Calculations on CaO6PbRu2 [I-42m] with DFT (PBE) yield a net magnetic moment of 0.3 μB per atom.
Calculations on Ge2W [I4/mmm] with DFT (PBE) yield a lattice constant a of 3.342 Å, a lattice constant c of 8.288 Å, a density of 11.81 g/cm³, a mean distance to the nearest neighbour of 2.702 Å and a shortest distance between two atoms of 2.694 Å. In the lab, it shows a = 3.32, c = 8.192 Å (β, C11b MoSi2-type, high-pressure synthesised phase) and a density of 12.1 g/cm³ (MoSi2 type, X-ray density, Ge-rich limit of homogeneity range, X-ray powder diffraction).